Calculated properties

crystal	space group	functional	remark	formation enthalpy [eV/atom]
ordered Sn1.5Si2.5C3	R3m, no. 160	LDA	doubtful: it includes the strain energy of another functional's geometry	0.79
CsBaP	F-43m, no. 216	r²SCAN	-	-0.71